PET-MAD-S 1.6 (machine-learned potential) run on BaCuGaP2 (I-4m2, no. 119), neutral gallium-on-copper antisite, 25-atom simulation cell, with respect to the elemental phases finished: formation energy = 0.90 eV
DFT (PBE) run on rock salt BaS (Fm-3m, no. 225), neutral interstitial barium, 32-atom supercell, Ba-rich conditions finished: formation energy = 3.17 eV
DFT (PBEsol) run on Na2MgSn (P63/mmc), neutral Na vacancy, under +1.5% of biaxial strain in the (0001) plane, 32-atom cell, from the pure elements (remark: doubtful) finished: formation energy = 0.83 eV
DFT (PBE) run on Ta2AsP (Imm2), neutral P vacancy, 36-atom cell, from the pure elements finished: formation energy = 4.43 eV
PET-OMat-S (machine-learned potential) run on Ge2MoSi4W2 (Fmm2, no. 42), neutral silicon vacancy (next to 2 Ge, 3 Mo, 3 Si and 2 W), 27-atom simulation cell, with respect to the elemental phases finished: formation energy = 1.99 eV
PET-OMat-S (machine-learned potential) run on CdMg2S6Zn3 (P3m1, no. 156), neutral magnesium vacancy (site 2 of 2), 36-atom simulation cell, with respect to the elemental phases finished: formation energy = 5.26 eV
PBE+D3 run on MgS (P6_3mc, no. 186), neutral magnesium vacancy (site 1 of 2), 32-atom supercell, S-rich conditions (remark: doubtful: it includes the strain energy of another functional's geometry) finished: formation energy = 2.96 eV
PET-OMat-S (machine-learned potential) run on ordered Zr0.5Ti0.5O2 (Pnc2, no. 30), neutral zirconium-on-titanium antisite, 24-atom simulation cell, with respect to the elemental phases finished: formation energy = -1.05 eV
rVV10 run on NiPS3 (C2/m, no. 12), neutral sulfur-on-nickel antisite, 30-atom simulation cell, with respect to the elemental phases finished: formation energy = 2.67 eV
DFT (PBE) run on ordered Si0.5Ge0.5 (P2_1/m, no. 11), neutral interstitial germanium, +2% equibiaxial strain in (001) ∥ cubic {110}, supercell size: 64 atoms, μ at the Ge-rich limit (remark: doubtful: it includes the strain energy of another functional's geometry) finished: formation energy = 3.58 eV
SevenNet-l3i5 (machine-learned potential) run on CuAu-ordered Ga2PAs (P-4m2), neutral P-on-As antisite, 32-atom cell, from the pure elements finished: formation energy = -0.12 eV
DFT (PBE) run on TiMoTe4 (P-6m2), neutral O interstitial, 24-atom cell, from the pure elements (remark: doubtful: it includes the strain energy of another functional's geometry) finished: formation energy = -2.17 eV
MACE-MPA-0 (machine-learned potential) run on Mg3S5SeZn3 (P3m1, no. 156), neutral zinc vacancy (site 2 of 3), 48-atom simulation cell, with respect to the elemental phases finished: formation energy = 3.71 eV
MACE-MPA-0 (machine-learned potential) run on Ge2O8SiSn (Pmmm, no. 47), neutral germanium vacancy (site 2 of 2), 36-atom simulation cell, with respect to the elemental phases finished: formation energy = 10.43 eV
DFT (PBEsol) run on Li4Pt3Pd3B2 (P21), neutral Li-on-Pt antisite (site 1 of 3), 24-atom cell, from the pure elements finished: formation energy = 0.31 eV
rVV10 run on Ge3SSe3Sn (Pm, no. 6), neutral selenium vacancy (next to 1 Ge and 2 Sn), 32-atom simulation cell, with respect to the elemental phases finished: formation energy = 1.85 eV
DFT (PBEsol) run on 2H-CSi (P6_3mc, no. 186), neutral carbon-on-silicon antisite, 36-atom supercell, Si-rich conditions (remark: doubtful: it includes the strain energy of another functional's geometry) finished: formation energy = 4.20 eV
DFT (PBEsol) run on AgSn2 (Fm-3m, no. 225), neutral tin vacancy, 24-atom supercell, Ag-rich conditions (remark: doubtful: it includes the strain energy of another functional's geometry) finished: formation energy = 0.82 eV
DFT-LDA run on GeBi2Te4 (R3m), neutral Ge vacancy, 28-atom cell, from the pure elements (remark: doubtful: it includes the strain energy of another functional's geometry) finished: formation energy = 1.39 eV
DFT (PBE) run on SnSi2C3 (Imm2), neutral C vacancy (4-fold site), 30-atom cell, from the pure elements finished: formation energy = 1.79 eV
DFT (PBEsol) run on Cl6CsRbSn (F-43m, no. 216), neutral rubidium vacancy, 36-atom simulation cell, with respect to the elemental phases finished: formation energy = 5.42 eV
MACE-MPA-0 (machine-learned potential) run on half-Heusler BiLiMg (F-43m, no. 216), neutral magnesium vacancy, 24-atom simulation cell, with respect to the elemental phases finished: formation energy = 1.00 eV
DFT (PBE) run on Al2Ti (Cmmm, no. 65), neutral aluminum vacancy (site 3 of 3), 36-atom supercell, Ti-rich conditions finished: formation energy = 1.76 eV
DFT (PBE) run on Ti8C5 (R-3m), neutral O interstitial, 26-atom cell, from the pure elements finished: formation energy = -5.58 eV